r2SCAN+rVV10 gives a lone Ru atom adsorbed on Cu(111) with both in-plane lattice constants expanded by 1.5% (remark: not checked against measurements) an adatom migration barrier for hopping in the most favorable direction of 0.026 eV.

RPBE gives an isolated Ru adatom on Mo(110) with 25% Co in the top layer (remark: not checked against measurements; the added element's arrangement is assumed) an adatom migration barrier for hopping in the most favorable direction of 0.681 eV and an activation energy for adatom exchange with a surface atom of 1.070 eV.

rev-vdW-DF2 gives a single Rh adatom on Ru(0001), with a full layer of H in fcc hollows (remark: the same calculation in r2SCAN+rVV10 missed its lab check on barriers; it has partly or wholly broken a bond of the surface) an adatom migration barrier for hopping in the most favorable direction of 0.404 eV.

DFT (PBEsol) predicts that a single Ir adatom on Rh(111) under 3% of biaxial compression (remark: not checked against measurements; functionals disagree on its spin) has an adatom migration barrier for hopping in the most favorable direction of 0.224 eV.

DFT (PBEsol) predicts that a Ti adatom on Ir(111) (remark: the same calculation in r2SCAN+rVV10 missed its lab check on barriers) has an adatom migration barrier for hopping in the most favorable direction of 0.425 eV.

RPBE predicts that an isolated Ru adatom on W(110) with 25% Ti in the top layer (remark: not checked against measurements; the added element's arrangement is assumed) has an adatom migration barrier for hopping in the most favorable direction of 1.092 eV.

r2SCAN+rVV10 predicts that a N adatom on Co(0001) (remark: this method missed its lab check on barriers) has an adatom migration barrier for hopping in the most favorable direction of 0.265 eV.

RPBE gives an isolated Mo adatom on Ta(110) with 25% Si in the top layer (remark: not checked against measurements; the added element's arrangement is assumed) an adatom migration barrier for hopping in the most favorable direction of 1.569 eV and an activation energy for adatom exchange with a surface atom of 0.629 eV.

rev-vdW-DF2 predicts that an isolated N adatom on the clean (001) surface of tetragonal β-Mo2N-type W2N (remark: the same calculation in r2SCAN+rVV10 missed its lab check on barriers; the adatom is metastable, as it's lower once it enters or rearranges the surface; the surface is metastable, as it has a lower form) has an adatom migration barrier for hopping in the most favorable direction of 0.742 eV and a surface migration energy by the hopping mechanism, second easiest direction of 1.120 eV.

DFT (PBEsol) predicts that one adsorbed Al atom on the bare (10-10) surface of GaN (remark: the same calculation in r2SCAN+rVV10 missed its lab check on barriers) has an adatom migration barrier for hopping in the most favorable direction of 0.311 eV and a surface migration energy by the hopping mechanism, second easiest direction of 1.419 eV.

HSE06//r2SCAN+rVV10 gives a single W adatom on diamond(111), with one H on each top C atom (remark: the same calculation in r2SCAN+rVV10 missed its lab check on barriers; a lower site between the capping atoms may have been missed) an adatom migration barrier for hopping in the most favorable direction of 0.002 eV.